Calculated properties

PET-OMAD-S+D3(BJ) (machine-learned potential) predicts that Hf4 Se10 Zr1 (C2/m, No. 12) (remark: without LO-TO splitting) has a top zone-centre optical mode of 236 cm-1.
DFT (PBEsol) gives Cl6 Li1 Rb2 Ti1 (P-3m1, No. 164) (remark: without LO-TO splitting) a top zone-centre optical mode of 392 cm-1.
PET-OMAD-S (machine-learned potential) predicts that Cd6 Se5 Te1 (P31m, No. 157) (remark: without LO-TO splitting) has a top zone-centre optical mode of 191 cm-1.
SevenNet-l3i5 (machine-learned potential) predicts that Hf1 In6 Ti5 (Immm, No. 71) (remark: without LO-TO splitting) has a top zone-centre optical mode of 203 cm-1.
rVV10 predicts that O1 S1 Sb2 Se1 (C2/m, No. 12) (remark: without LO-TO splitting) has a top zone-centre optical mode of 557 cm-1.
SevenNet-0 (machine-learned potential) gives La5P4S (I4/mmm) (remark: without LO-TO splitting) a top zone-centre optical mode of 237 cm-1.
DFT (PBEsol) predicts that F6 Hf1 Mn1 (R-3, No. 148) (remark: without LO-TO splitting) has a top zone-centre optical mode of 641 cm-1.
PET-OMat-S (machine-learned potential) predicts that Ti2AgAl3 (Cmmm) (remark: without LO-TO splitting) has a top zone-centre optical mode of 328 cm-1.